Calculated properties

Formula, System, Method, Remark, Mean energy of the minority-spin C p level in the conduction band (above the valence band edge) [eV], Bottom of the minority-spin C p level in the conduction band (above the valence band edge) [eV], Top of the minority-spin C p level in the conduction band (above the valence band edge) [eV], Filling of the minority-spin C p level in the conduction band [%], Share on C of the minority-spin C p level in the conduction band [%]
cubic BN (F-43m) with C at 6.25% of the B positions and a dopant density of 5.3 × 10²¹ /cm³, "periodic doping, neutral charge state, lattice vectors held at pristine r2SCAN values, 3m symmetry at the dopant, SOC off", r2SCAN meta-GGA, not checked against measurements; the valence band edge is ill-defined, 5.50, 4.77, 5.77, 0.0, 42